Computed values

With r2SCAN+rVV10, we obtain for the (112) facet of hafnium copper silicide HfCuSi₂ in P4/nmm, No. 129 an electron work function of 4.54 eV. With r²SCAN, we obtain for murdochite-type Mg₆MnO₈ a mass density of 3.73 g/cc, a formation energy with respect to competing phases of -13 meV per atom and an E_coh of 5.24 eV/atom. Calculations on the holmium chromium boride HoCrB₄ in Pbam, No. 55 with HSE06 yield a volume per atom of 9.7 Å3/atom. Calculations on the hafnium zirconium oxide Hf₂ZrO in Cc, No. 9 with r2SCAN+rVV10 yield a ΔEf of -1.52 eV/atom. With r²SCAN, we obtain for the (101) surface of ScNiZn in Pnma (no spin) an electron work function of 3.53 eV. With r2SCAN+rVV10, we obtain for the (100) surface of Cs2TaNiTe4 in C2/c (remark: perhaps lowered by a distortion) a surface energy of 0.18 J m⁻². With r²SCAN, we obtain for the point defect Fᵢ in alpha-pentatantalum trisilicide in I4/mcm, No. 140 an E_bind (single F interstitial) of 0.65 eV, an excess volume of the cell with one added F atom over the pristine cell of 8.8 Å3 and a change in total cell magnetisation on addition of one fluorine atom of 0.00 μ_B. With r²SCAN, we obtain for the yttrium scandium titanium oxide Y₈Sc₂₃TiO₄₈ in P2, No. 3 a volume per atom of 12.6 Å3/atom. Calculations on AcIr₂Al₂ intermetallic in P4/nmm, No. 129 with r²SCAN yield an area fraction of {001} facets in the Wulff shape of 7.2 %. With RPBE, we obtain for the (001) facet of manganese zinc nitride Mn₂ZnN in Cmcm, No. 63 an adsorption energy of atomic hydrogen at the GGA-RPBE level of -0.12 eV. Calculations on the rubidium lead telluride Rb₂Pb₂Te₃ in I2₁3, No. 199 with r2SCAN+rVV10 yield a ΔEf of -0.78 eV/atom. Calculations on Hg₃SeS₂ in Cc, No. 9 with r2SCAN+rVV10 yield a mass density of 7.73 g/cc, a formation energy with respect to competing phases of 38 meV per atom and an E_coh of 2.05 eV/atom. With r²SCAN, we obtain for the sodium magnesium bromide Na₂Mg₃Br₈ in R3̄m, No. 166 a net magnetic moment μ of 0.00 μB/atom. With r²SCAN, we obtain for SrPd₂In intermetallic in P6₃/mmc, No. 194 a net magnetic moment μ of 0.00 μB/atom. Calculations on HeCa₃Al₂O₆ (102) in I4/mmm, No. 139 with r²SCAN yield a surface energy of 1.15 J m⁻². With r²SCAN, we obtain for the point defect Znᵢ in copper germanide Cu₇Ge in Fm3̄m, No. 225 (remark: with one Cu atom pushed out of its site) an excess volume of the cell with one added Zn atom over the pristine cell of 24.9 Å3.